Crystal, Symmetry, Case, Functional, Remark, Result
ZnAg2SiO4, Pc, -0.5% uniaxial strain parallel to [001], HSE06, without LO-TO splitting, highest optical phonon frequency at Γ 932 1/cm
lithium sodium gold oxide Li2NaAuO, P4/mmm, -, HSE06, -, theoretical band-gap energy 1.63 eV